First-principles data

When an O atom (bonded to 1 In and 3 Zn; 2.47 Å from the defect) at interstitial H (charge -1; as H on metal; nearest metals Ga at 1.7 Å, Zn at 1.8 Å, Zn at 2.6 Å, In at 3.0 Å and Ga at 3.1 Å) in amorphous InGaZnO4 generated with a cooling rate of 270 K/ps is calculated with r2SCAN (remark: such values missed their lab check; a learned potential made the glass; usually not the lowest form at this charge), the quadrupole coupling C_Q of ¹⁷O is -2.33 MHz and the field-gradient asymmetry η is 0.37.